Calculated properties

[DFT (r2SCAN)] dhcp Pr (space group P63/mmc), (10-12) surface: surface energy = 0.84 J/m²
[optB86b-vdW] tetragonal PbBiS₂F (space group P4/nmm, #129): theoretical least direct gap = 1.08 eV
[DFT (r2SCAN)] Y2IrGa (space group P21/m): density = 8.10 g/cm³, energy above competing phases = 35 meV/atom, cohesive energy = 5.37 eV/atom, states at Fermi level = 0.82 per eV per atom
[optB86b-vdW] monoclinic BiAsTe₃ (space group P2₁/m, #11): formation energy = -0.07 eV per atom